Calculated properties

With PBEsol, we obtain for La10ZnAgPb6 (P-31m) (remark: doubtful: the cell and its end members may not have kept one structure) a mixing enthalpy with respect to P63/mcm La₅ZnPb₃ and P63/mcm La₅AgPb₃ of 0.972 meV/atom.